Simulation summary

crystal & space group & system & theory & result \\
\hline
CrS$_4$Se$_2$V$_2$ & #156 & +2.25% biaxial strain in the (0001) plane, other dimensions held & r²SCAN+rVV10 & electronic DOS in a window of about ±0.2 eV centered on the Fermi energy 0.356 states/eV per atom; spin polarization around the Fermi energy 23.21 %; largest atomic spin magnetic moment 2.414 μ_B \\
BaCr2O5 & Pmmn & +4.5% uniaxial strain along [001], other dimensions held & HISS & calculated smallest direct gap 3.889 eV \\